First-principles data

Q: What does r2SCAN give for MgHg [Pm3̄m]?
A: The theoretical density is 9.09 g/cc, the decomposition energy (negative if stable) is -28 meV atom⁻¹, the cohesive energy is 1.31 eV/atom and the Fermi-level density of states is 0.31 per eV per atom.

Task: estimate the r2SCAN result for NbRe₂ [P3̄m1].
Answer: theoretical density 16.42 g/cc, cohesive energy 7.25 eV/atom and Fermi-level density of states 0.73 per eV per atom

Task: estimate the r²SCAN+rVV10 result for Ba₂BiBrCl₆ [Immm].
Answer: theoretical density 4.59 g/cc and cohesive energy 3.79 eV/atom

Q: What does r²SCAN+rVV10 give for SbO(PO4) [C2/c]?
A: The theoretical density is 4.49 g/cc, the decomposition energy (negative if stable) is -105 meV atom⁻¹ and the cohesive energy is 4.93 eV/atom.

Task: estimate the r²SCAN+rVV10 result for Sc₂Ta₄O₂Se₁₁ [P1̄].
Answer: theoretical density 6.45 g/cc

Q: What does r2SCAN give for SrSnN₂ [R3̄m]?
A: The theoretical density is 6.74 g/cc, the decomposition energy (negative if stable) is 80 meV atom⁻¹ and the cohesive energy is 4.07 eV/atom.

In experiments on ZnSnAs2 (I-42d), the density is 5.53 g/cm³ (298 K, pycnometry).
Q: What does r2SCAN give for chalcopyrite ZnSnAs₂?
A: The theoretical density is 5.48 g/cc, the decomposition energy (negative if stable) is -94 meV atom⁻¹ and the cohesive energy is 2.88 eV/atom.

Task: estimate the r2SCAN result for Ir3Pt2B [R3m].
Answer: theoretical density 20.17 g/cc, decomposition energy (negative if stable) 163 meV atom⁻¹, cohesive energy 6.47 eV/atom and Fermi-level density of states 0.81 per eV per atom

Task: estimate the r²SCAN+rVV10 result for MgIn2Se4 [R-3m].
Answer: theoretical density 4.98 g/cc and cohesive energy 3.47 eV/atom

Task: estimate the r2SCAN result for CaMg₂F₆ [P3̄1m].
Answer: theoretical density 3.00 g/cc, decomposition energy (negative if stable) 25 meV atom⁻¹ and cohesive energy 5.14 eV/atom

Task: estimate the PBEsol result for YbZn5 [P6/mmm].
Answer: theoretical density 8.47 g/cc and Fermi-level density of states 0.56 per eV per atom

Task: estimate the r2SCAN result for BaY₂MgO₅ [Immm].
Answer: theoretical density 5.63 g/cc, decomposition energy (negative if stable) 21 meV atom⁻¹ and cohesive energy 6.34 eV/atom

Q: What does r²SCAN+rVV10 give for CaCu2Si2 [I4/mmm]?
A: The theoretical density is 4.66 g/cc, the decomposition energy (negative if stable) is -35 meV atom⁻¹, the cohesive energy is 4.46 eV/atom and the Fermi-level density of states is 0.29 per eV per atom.

Q: What does optB86b-vdW give for LuTiO₃Cl [C2/m]?
A: The theoretical density is 5.88 g/cc and the decomposition energy (negative if stable) is -9 meV atom⁻¹.

Task: estimate the r²SCAN+rVV10 result for Hf₂GaSbPo₂ [P4̄m2].
Answer: theoretical density 11.23 g/cc, cohesive energy 4.55 eV/atom and Fermi-level density of states 0.132 per eV per atom

Task: estimate the r2SCAN result for LaFeAsO [P4/nmm].
Answer: theoretical density 6.48 g/cc, decomposition energy (negative if stable) -93 meV atom⁻¹ and cohesive energy 5.59 eV/atom

Task: estimate the r2SCAN result for LaCBr [C2/m].
Answer: theoretical density 4.86 g/cc, decomposition energy (negative if stable) 21 meV atom⁻¹, cohesive energy 5.62 eV/atom and Fermi-level density of states 0.38 per eV per atom

Q: What does r²SCAN+rVV10 give for Zn(OH)Br [P2₁]?
A: The theoretical density is 3.96 g/cc and the cohesive energy is 3.26 eV/atom.

Q: What does r²SCAN+rVV10 give for PbZnTe2 [R3m]?
A: The theoretical density is 6.75 g/cc, the decomposition energy (negative if stable) is 87 meV atom⁻¹ and the cohesive energy is 2.87 eV/atom.

Q: What does r²SCAN+rVV10 give for YBeBr [P3̄m1]?
A: The theoretical density is 4.26 g/cc, the decomposition energy (negative if stable) is 22 meV atom⁻¹, the cohesive energy is 4.27 eV/atom and the Fermi-level density of states is 0.57 per eV per atom.

Task: estimate the r2SCAN result for benitoite-type KZnP₃O₉.
Answer: theoretical density 3.03 g/cc, decomposition energy (negative if stable) 12 meV atom⁻¹ and cohesive energy 5.02 eV/atom

Task: estimate the r²SCAN+rVV10 result for PbSb₂O₄ [C2/m].
Answer: theoretical density 7.03 g/cc, decomposition energy (negative if stable) 6 meV atom⁻¹ and cohesive energy 4.27 eV/atom

Task: estimate the r²SCAN+rVV10 result for CsRhAs [P4/nmm].
Answer: theoretical density 5.20 g/cc and cohesive energy 3.83 eV/atom

Q: What does r2SCAN give for SrLuTcH₆ [F4̄3m]?
A: The theoretical density is 6.42 g/cc, the decomposition energy (negative if stable) is -29 meV atom⁻¹ and the cohesive energy is 3.53 eV/atom.